An H atom (neighbours Zn at 1.72 Å (which has 3 O), In at 1.91 Å (3 O); nearest O at 2.70 and 2.79 Å) at an O vacancy holding one H (charge 0; as H on metal; the missing O was bonded to 1 In, 1 Ga and 1 Zn; nearest metals In at 1.5 Å, Ga at 1.8 Å, Zn at 2.2 Å, Zn at 3.4 Å and Zn at 3.5 Å) in amorphous InGaZnO4 of low density (5.24 g/cm³) was studied in HSE06 on r2SCAN geometries (remark: a learned potential made the glass; this form is never the stable one in HSE06), where its atomic s spin population ρs in the PAW sphere equals 0.086 electrons.